Calculations on RbMnCl2F (P4/mmm) with r2SCAN+U yield a maximum spin moment within an atomic sphere of 4.15 μB.